crystal, symmetry, case, method, result
scandium chromium fluoride (ScCrF₆), #225, -, r2SCAN+U, volume per atom 15.0 Å3/atom
silver bismuth scandium sulfide (Ag₂BiScS₄), #10, hole carriers, HSE06 + SOC, "S (300 K, doping 1e+18 cm⁻³) 367 μV/K; S (300 K, doping 1e+19 cm⁻³) 186 μV/K; S (300 K, doping 1e+20 cm⁻³) 109 μV/K; S (300 K, doping 1e+21 cm⁻³) 48 μV/K"
strontium aluminum antimonide (Sr₃AlSb₃), #64, -, r2SCAN+rVV10 and r2SCAN, dimensionless Fröhlich coupling strength for electrons 0.850; electron polaron stabilization energy 17 meV; electron polaron mass 0.52 m_0; Fröhlich polaron coupling constant for holes 0.961; binding energy of the hole polaron 19 meV; polaron-renormalized hole effective mass 0.60 m_0
copper gallium fluoride (CuGaF₆), #148, -, r²SCAN, Cu-projected ⟨ω_ph⟩ 287 cm^-1; Ga-projected ⟨ω_ph⟩ 248 cm^-1; F-projected ⟨ω_ph⟩ 329 cm^-1
chromium vanadium oxide (Cr₄V₂O₉), #165, 300 K, r2SCAN+U, median MFP of heat-carrying phonons 61 nm; median phonon group velocity (heat-carrying modes) 4.2 km/s; thermal-conductivity-weighted median phonon lifetime 13 ps
calcium lead manganese chloride (CaPbMnCl₆), #163, -, r2SCAN+U+rVV10, avg. on-site spring constant k of Ca 99 N/m; avg. on-site spring constant k of Pb 65 N/m; avg. on-site spring constant k of Mn 83 N/m; avg. on-site spring constant k of Cl 55 N/m
barium copper magnesium fluoride (BaCuMgF₇), #14, -, r²SCAN, lattice vibrational free energy at 50 K 52 meV per atom; lattice vibrational free energy at 100 K 50 meV per atom; lattice vibrational free energy at 200 K 39 meV per atom; lattice vibrational free energy at 298 K 18 meV per atom; lattice vibrational free energy at 600 K -82 meV per atom; lattice vibrational free energy at 1000 K -273 meV per atom
K₂MnF₅·H₂O, #11, -, r2SCAN+U and HSE06, low-frequency dielectric constant 5.9